r²SCAN+rVV10 gives monoclinic InTe2 in C2/m, #12 an average volume per atom of 32.6 A^3/atom.